Task: estimate the LDA result for HfSn$_2$PtS$_8$ (P2/m) (remark: doubtful: it includes the strain energy of another functional's geometry).
Answer: heat of formation -0.8 eV per atom